Simulation summary

At the r²SCAN+rVV10 level, an m-Hf₀.₅Zr₀.₅O₂ (111) slab in vacuum (P21/c, 5 cation layers) (interleaved Hf and Zr planes, top and bottom surfaces each with 1 HCl adsorbed per 49 Å² cell) (remark: not checked against measurements; sensitive to the arrangement of H; the k-mesh can miss a band edge) shows an ionization energy of the surface with the higher vacuum level of 7.77 eV, an ionisation energy I measured to the lower of the slab's two vacuum levels of 7.74 eV, an E_EA on the high-vacuum-level side of the film of 3.67 eV, an electron affinity χ at the face with the lower vacuum level of 3.64 eV and a calculated band gap (counting any surface states) of 4.10 eV.
According to one-shot HSE06 on r²SCAN+rVV10 orbitals and geometries, a slab model of the cubic ZrO₂ (110) surface (Fm-3m, free-standing, 7 cation layers) (pristine surface, fixed symmetry) (remark: not checked against measurements; keeps its phase only while its symmetry is held; the k-mesh can miss a band edge) has an ionisation potential averaged over the two faces of 5.87 eV, a depth of the conduction band minimum below the vacuum level, averaged over both faces of 1.31 eV and a calculated band gap (counting any surface states) of 4.57 eV.
At the r²SCAN+rVV10 level, a free-standing (01-11) film of 6 cation layers cut from hexagonal (P-3m1) La2O3 (hkl for a 3.9 × 3.9 × 6.1 Å cell, adsorbate-free, in-plane cell optimized, areas quoted as cleaved) (remark: the same calculation in HSE06 missed its lab check; the k-mesh can miss a band edge) shows a bulk-referenced ionization potential (average of the two surfaces) of 5.33 eV.
At the r²SCAN+rVV10 level, an unsupported 4-cation-layer HfO₂ (001) slab cleaved from the centrosymmetric orthorhombic Pbcn phase (indices based on a 4.9 × 5.7 × 5.2 Å unit cell, bare surfaces) (remark: not checked against measurements; the k-mesh can miss a band edge) shows an ionisation potential averaged over the two faces of 6.89 eV, a depth of the conduction band minimum below the vacuum level, averaged over both faces of 2.84 eV and a calculated band gap (counting any surface states) of 4.05 eV.
According to one-shot HSE06 on r²SCAN+rVV10 orbitals and geometries, a self-supporting (100)-cut sheet of tetragonal anatase (I41/amd) TiO₂ made up of 8 layers of cations (2×1 supercell, 2 H₂O adsorbed on each surface per 72 Å² cell) (remark: this method missed its lab check; sensitive to the arrangement of H; the k-mesh can miss a band edge) has a bulk-referenced ionization potential (average of the two surfaces) of 7.75 eV.
At the r²SCAN+rVV10 level, a free-standing (100) film of 9 cation layers cut from rock salt (Fm-3m) AlN (bare) (remark: the same calculation in HSE06 missed its lab check; the k-mesh can miss a band edge) shows a bulk-referenced ionization potential (average of the two surfaces) of 4.85 eV.